DFT (PBEsol) gives ordered Sn₀.₅Ge₀.₅F₂ (space group C222₁, No. 20) a computed E_g of 3.44 eV.

DFT (r2SCAN) gives ordered Ta₀.₅Nb₀.₅WO₄ (space group Cmm2, No. 35) an E_f of -2.44 eV/atom.

SevenNet-l3i5 (machine-learned potential) gives W₂CrMoO₁₂ (space group P4, No. 75) (remark: doubtful: the cell and its end members may not have kept one structure) a WMoO₆–WCrO₆ mixing energy (P4cc endmembers as reference) of 4.928 meV/atom.

HSEsol predicts that a vanadium-on-zirconium substitution (site 1 of 2) in a sheet of ordered ZrNCl₀.₅Br₀.₅ (1 out of 8) (remark: doubtful) has a computed max. energy gap near E_F of 2.142 eV and a total spin moment per cell of 1 μB.

DFT (PBE) gives the (010) surface of GeSiN2O (space group Cm) (7.5 Å film) an E_vac − E_CBM of 4.92 eV.

DFT (PBE) predicts that the (001) face of Mn₂AlSb (space group P2₁, No. 4) (slab thickness = 9.9 Å) has a net spin moment of 1.36 μB/atom.

optB88-vdW gives antiperovskite Sc₃InC (space group Pm3̄m, No. 221) a computed E_g of 0.00 eV.

vdW-DF2 predicts that the (11-20) surface of Ga2AsSb (space group P3m1) (4.2 Å film) has a computed minimum direct energy gap of 1.482 eV. In experiments on bulk GaAs0.5Sb0.5 (alloy, F-43m), the band gap is 0.81 eV.

PW91 predicts that a neutral vacancy on the germanium sublattice (site 1 of 2) in ordered Sn₀.₂₅Ge₀.₅Si₀.₂₅O₂ (space group Cmm2, No. 35) (24-atom host supercell) has a total spin moment per cell of 3.915 μB and a max. atomic spin moment m_s of 0.424 μB.

GFN1-xTB (tight binding) predicts that a neutral vacancy on the sulfur sublattice (site 3 of 3) in ordered MoSeTe₀.₂₅S₀.₇₅ (space group Cm, No. 8) (24-atom host supercell) (remark: doubtful: it relaxed to a cell whose proportions differ from the given one's by over 8%) has a computed electronic gap between occupied and empty levels of 0.000 eV.

revPBE+D3(BJ) gives a 2D form of Bi₂STe₂ a valence band maximum below the vacuum level of 5.31 eV.

vdW-DF2 gives the (100) surface of MgPb (space group C2/m) (5.5 Å film) a work function Φ of 3.74 eV.